First-principles data

- Zr-doped 2H-MoS₂ (P63/mmc) with 4.17% of Mo sites substituted (7.7×10²⁰ cm⁻³), neutral dopants periodically arranged in the layered bulk, cell fixed to the undoped r2SCAN+rVV10 one, spin-orbit interaction omitted: LAK on r2SCAN+rVV10 geometries (remark: not checked against measurements; its carriers just fill a band of the ordered array, and might be free in a random alloy) E_K − Ec in the undoped host 0.039 eV, change on doping in the energy of the conduction valley at K relative to the band edge 0.030 eV